DLPNO-CCSD(T)/CBS//B3LYP-D4 plus ωB97M-V/SMD solvation with no outer waters gives the reaction [Ga(H₂O)₆]³⁺ + C₂H₃N₄⁻ ⇌ [Ga(C₂H₄N₄)(OH)(H₂O)₄]²⁺ + H₂O in aqueous solution (ligand, in any protonation state: 3-amino-1,2,4-triazole) (remark: the same calculation in ωB97M-V/SMD missed its lab check; the method's mean absolute error on like measurements is 9.5 log units) a log10 of the binding constant at 25 °C of 23.6. r²SCAN (VASP) gives Zr on Al's site at the intrinsic stacking fault on (111) in cubic Al (Fm3̄m) (remark: this method missed its lab check; the reference site may not be converged) a change in the fault energy per 1% of sites (estimated for a dilute random solution) of -16.2 mJ/m². rev-vdW-DF2 gives Rh(C₂H₄)/RhAl(110) with mixed Al/Rh termination a shortest bond from adsorbate Rh to surface Al of 2.35 Å, a shortest bond from adsorbate Rh to surface Rh of 2.76 Å, a longest Rh-C bond length within the adsorbate of 2.23 Å, a longest C-H bond length within the adsorbate of 1.10 Å and a C-C bond length within the adsorbate of 1.40 Å. HSE06 + Boltzmann transport with a constant mean free path gives CuSe2 (Pa-3) (r2SCAN structure) (remark: the same calculation in r2SCAN missed its lab check) an ordinary weak-field Hall coefficient at 295 K (negative if electron-like) of 2.11 ×10⁻¹⁰ m³/C.